Simulation summary

transition-state theory on r²SCAN+rVV10 gives the reaction O-Si(SiCl3)Cl2* + H2O → O-SiCl2(OH)* + SiHCl3 (co-reactant's ligand exchange; following O-H* + Si2Cl6 → O-Si(SiCl3)Cl2* + HCl; the grafted Si is bonded to one O of the surface; SiCl3 = trichlorosilyl) on (101) surface of α-cristobalite SiO$_{2}$ with 4.9 Q³ silanols per nm² (simulation box cross-sectional area: 1.63 nm2) (remark: this method missed its lab check on barriers; a higher saddle may lie on the way; other bonds change too) a log10 of the pseudo-first-order rate constant (s⁻¹) for reaction of a free site with the gas at 1 Torr and 100 °C of -13.1, a log10 of the pseudo-first-order rate constant (s⁻¹) for reaction of a free site with the gas at 1 Torr and 200 °C of -10.0, a log10 of the pseudo-first-order rate constant (s⁻¹) for reaction of a free site with the gas at 1 Torr and 300 °C of -7.9, a log10 of the pseudo-first-order rate constant (s⁻¹) for reaction of a free site with the gas at 1 Torr and 400 °C of -6.5, a log10 k for the surface reaction of the adsorbed reactant (k in s⁻¹, 100 °C) of -10.8 and a log10 k for the surface reaction of the adsorbed reactant (k in s⁻¹, 200 °C) of -5.9.